r²SCAN run on CoHfSi (Cmcm, orthorhombic) finished: color coordinate L* = 75, a* value = 4, colour coordinate b* = 7, CIELAB chroma C* = 8
r2SCAN+rVV10 run on CuPuRbSeTe₂ (P2₁/m, monoclinic) finished: average net Bader charge per Rb atom = 0.80 e, average net Bader charge per Cu atom = 0.21 e, average net Bader charge per Pu atom = 1.69 e, average net Bader charge per Te atom = -0.79 e, average net Bader charge per Se atom = -1.13 e
r²SCAN run on C₃Cr₆N (C2/m, monoclinic) finished: Cr-3d N(EF) per eV per Cr atom = 0.71, C-2p N(EF) per eV per C atom = 0.14, N-2p N(EF) per eV per N atom = 0.098
r²SCAN run on TiWP2 (Imm2) finished: elastic modulus c44 = 122 GPa, elastic modulus c55 = 116 GPa, elastic modulus c66 = 190 GPa
r2SCAN+SOC run on BrClRa (Pnma, orthorhombic) finished: energy separation of the spin-split valence bands = 0.00 meV, linear-in-k valence-band spin-splitting parameter = 0.00 eV Å, conduction band spin-splitting energy = 0.00 meV, k-linear conduction-band spin-splitting coefficient = 0.00 eV Å
r2SCAN+rVV10 run on Na3Sc3CrTe8 (R-3m) finished: magnetization = 0.068 T, spin polarisation at the Fermi level = 16 %
r²SCAN run on Nb₂Ru₂Zn (Cmcm, orthorhombic) finished: 450 nm reflectance = 62 %, 550 nm reflectance = 58 %, 633 nm reflectance = 57 %, 650 nm reflectance = 56 %
r²SCAN run on YZn3Ga2 (C2/m) finished: Y 4d orbital occupancy per atom = 2.3, mean energy of the filled yttrium 4d states measured from the Fermi level = -2.47 eV, Zn 3d orbital occupancy per atom = 10, mean energy of the filled zinc 3d states measured from the Fermi level = -7.88 eV, Ga 4s orbital occupancy per atom = 1.3, mean energy of the filled gallium 4s states measured from the Fermi level = -7.19 eV
r²SCAN run on Co₃PdSb₁₂ (R3̄, rhombohedral) finished: volume per atom = 24 Å³ per atom
r²SCAN run on Ag4Au (C2/m) finished: elastic modulus c11 = 171 GPa, elastic modulus c12 = 75.2 GPa, elastic modulus c13 = 89.9 GPa, elastic modulus c22 = 164 GPa, elastic modulus c23 = 95.2 GPa, elastic modulus c33 = 156 GPa
r²SCAN run on CGa₆Ta₁₀ (P3̄1m, trigonal) finished: electronic DOS at the Fermi energy = 0.53 per eV per atom
r2SCAN+U+rVV10 run on ordered TiI₀.₅Cl₂.₅ (Amm2, orthorhombic) finished: volume per atom = 27 Å³ per atom
r2SCAN+rVV10 run on F₃HSn (P2₁/c, monoclinic), recoil-free γ-ray resonance absorption by tin-119 finished: isomeric shift of Sn referred to CaSnO₃ or SnO₂ = 3.69 mm/s, Mössbauer quadrupole splitting of tin = 1.91 mm/s, electric field gradient Vzz at Sn = -23.0 ×10²¹ V/m², asymmetry parameter of the electric field gradient at Sn = 0.02
r²SCAN run on AgAuS₂ (P2₁/c, monoclinic) finished: r2SCAN band gap without spin-orbit coupling = 0.31 eV
r²SCAN run on ZrTiPd4 (Cmcm) finished: electric field gradient Vzz at Zr = 3.26 ×10²¹ V/m², asymmetry parameter of the electric field gradient at Zr = 0.03, Zr quadrupolar coupling constant CQ (absolute value) = 13.9 MHz, highest-frequency Zr NQR line = 4.16 MHz, electric field gradient Vzz at Ti = -1.96 ×10²¹ V/m², asymmetry parameter of the electric field gradient at Ti = 0.35
r²SCAN run on CaMg2Au4 (I4/mmm) finished: electronic DOS at the Fermi energy = 0.27 per eV per atom
r²SCAN run on Ca₃NiZn (C2/m, monoclinic) finished: ωp = 3.35 eV, rms band velocity at the Fermi level = 4.29 ×10⁵ m/s, λ × ρ0 = 20.7 ×10⁻¹⁶ Ω m², minimum plasma energy ħω_p = 2.32 eV, largest principal plasma frequency = 4.28 eV, product of resistivity and electron mean free path along the most favourable axis = 14.0 ×10⁻¹⁶ Ω m²
r²SCAN run on Hf6ZnAl (P4/mmm) finished: ωp = 3.10 eV, rms band velocity at the Fermi level = 2.81 ×10⁵ m/s, λ × ρ0 = 16.0 ×10⁻¹⁶ Ω m², minimum plasma energy ħω_p = 3.09 eV, largest principal plasma frequency = 3.13 eV, product of resistivity and electron mean free path along the most favourable axis = 15.9 ×10⁻¹⁶ Ω m²
r2SCAN shifted to the HSE06 gap run on CaCsF₆Pd (Imma, orthorhombic) finished: index of refraction along a at a wavelength of 589 nm = 1.63, refractive index along the b axis at 589 nm = 1.91, c-axis refractive index at 589 nm = 1.65
r2SCAN+SOC run on Bi₂O₅Ti (Cmcm, orthorhombic) finished: energy separation of the spin-split valence bands = 0.00 meV, linear-in-k valence-band spin-splitting parameter = 0.00 eV Å, conduction band spin-splitting energy = 0.00 meV, k-linear conduction-band spin-splitting coefficient = 0.00 eV Å
r²SCAN run on Sm2Bi2Ti3O12 (I4/mmm) finished: average QTAIM atomic volume of Sm = 15.0 Å³, average QTAIM atomic volume of Bi = 18.6 Å³, average QTAIM atomic volume of Ti = 6.7 Å³, average QTAIM atomic volume of O = 12.3 Å³
r²SCAN run on Cu₄Sb₄Sr₃ (Immm, orthorhombic) finished: average net Bader charge per Sr atom = 1.36 e, average net Bader charge per Cu atom = -0.08 e, average net Bader charge per Sb atom = -0.94 e
r2SCAN+U run on F₇LaMn (P2₁/c, monoclinic) finished: B0 = 43 GPa
r2SCAN+rVV10 run on Tl2PbPaBr8 (P2/m) finished: opposite-spin valence band edge below the VBM = 1.17 eV, absolute difference between majority- and minority-spin CBM energies = 0.34 eV
r²SCAN run on In₈PdY₂ (P4/mmm, tetragonal) finished: abs. cross section per particle volume (small sphere in water, 400–700 nm) = 13 μm²/μm³, abs. cross section per particle volume (small sphere in water, 700–1350 nm) = 3.8 μm²/μm³
r²SCAN run on HfMn₂Nb (P4/mmm, tetragonal) finished: size of the spin moment per manganese atom with spin-orbit interaction included = 3.48 μ_B
r2SCAN shifted to the HSE06 gap run on K₂O₂ (Immm, orthorhombic) finished: index of refraction along a at a wavelength of 589 nm = 1.55, refractive index along the b axis at 589 nm = 1.66, c-axis refractive index at 589 nm = 1.51
r²SCAN run on GaGe₂NiSr (I4̄m2, tetragonal) finished: volume per atom = 19 Å³ per atom
r²SCAN run on Ge₂Mg₆Sr (P4/mmm, tetragonal) finished: abs. cross section per particle volume (small sphere in water, 400–700 nm) = 12 μm²/μm³, abs. cross section per particle volume (small sphere in water, 700–1350 nm) = 4.7 μm²/μm³
r²SCAN run on Al₂MnU (Cmcm, orthorhombic) finished: imaginary part of the interband dielectric function at 0.5 eV = 39, imaginary part of the interband dielectric function at 0.75 eV = 28, imaginary part of the interband dielectric function at 1 eV = 21, imaginary part of the interband dielectric function at 1.25 eV = 23, imaginary part of the interband dielectric function at 1.5 eV = 23, imaginary part of the interband dielectric function at 2 eV = 24
r2SCAN+rVV10 run on Au₂Cs₃H₆K (P3̄m1, trigonal) finished: H quadrupolar coupling constant CQ (absolute value) = 0.063 MHz, highest-frequency H NQR line = 0.050 MHz
r2SCAN+rVV10 run on GeSe₃Sn₂ (Immm, orthorhombic) (remark: metallic, and in good metals electrons carry most of the heat) finished: B/G ratio = 1.67, speed of longitudinal sound waves = 4.17 km s⁻¹, sound velocity vT (shear mode) = 2.40 km s⁻¹, average sound velocity = 2.67 km s⁻¹, Debye temperature TD = 271 K, κ_min = 0.58 W/(m·K)